ZnIn2Te2S2 in #1 by r²SCAN with spin–orbit coupling → Seebeck coefficient α at 900 K without doping -414 μV/K